Simulation summary

[r2SCAN+rVV10] amorphous GeSe2, one Xe atom, at one cell's lowest site, centred 3.31 Å from the nearest atom of the undisturbed glass, closest contact Xe to Se 3.61 Å (remark: not checked against measurements; a learned potential made the glass): gas insertion energy E_ins (w.r.t. the free gas, negative for binding) = -0.09 eV, zero-point energy (ZPE) contribution to the energy of solution = 0.01 eV
[PBEsol on r2SCAN geometries] Ta4N5 (I4/m, #87), point defect Hf_Ta (remark: not checked against measurements): solution energy of Hf relative to bulk Hf and bulk Ta = -1.20 eV
[r2SCAN on r2SCAN+rVV10 geometries] non-crystalline SnO2, one Ar atom, most stable site in a single supercell, center 1.42 Å from the nearest unperturbed host atom, shortest guest–host distance d(Ar–O) = 2.47 Å (remark: not checked against measurements; a learned potential made the glass; bonds of the glass change): gas insertion energy E_ins (w.r.t. the free gas, negative for binding) = 2.18 eV
[rev-vdW-DF2 on r2SCAN+rVV10 geometries] non-crystalline Zr2Al2O7, one H2 molecule, most stable site in a single supercell, center 2.26 Å from the nearest unperturbed host atom, shortest guest–host distance d(H–O) = 2.01 Å (remark: not checked against measurements; a learned potential made the glass; for the intact gas, which may also react with the glass): gas insertion energy E_ins (w.r.t. the free gas, negative for binding) = 0.20 eV
[HSE06 on r2SCAN geometries] extra Mn atom in organosilicate low-k glass (SiCOH) with one methyl group bonded to each Si, charge state 0, averaged over the lowest-energy site in each cell (remark: not checked against measurements; the glass is a bond-switching model): solution energy relative to a free Mn atom = -0.51 eV
[optB86b-vdW on r2SCAN geometries] Zr (P6_3/mmc, #194), point defect Nb_Zr (remark: not checked against measurements): dissolution energy of Nb, referenced to bulk Nb = 0.63 eV
[HSE06 on r2SCAN geometries] Rh interstitial in a-AlN, net charge +2, Fermi energy at midgap, cell average over ground-state sites (remark: not checked against measurements; a learned potential made the glass; charge or spin leaves the guest in some cells): solution energy relative to a free Rh atom = -1.82 eV
[PBEsol on r2SCAN geometries] AlV2C (P6_3/mmc, #194), point defect In_V (remark: not checked against measurements): solution energy of In relative to bulk In and bulk V = 4.01 eV